Computed values

| Formula | Space group | Method | Remark | γ$_{surf}$ [J/m2] |
|---|---|---|---|---|
| Cs$_{3}$LiSr$_{6}$Si$_{16}$ (100) surface | I$\bar{4}$2d | DFT (r2SCAN) | perhaps lowered by a distortion | 0.39 |